When Ag2SiO3 in Cmcm is calculated with PBEsol (remark: doubtful: the cell is unstable against strain in DFT), the incompressibility is 73 GPa.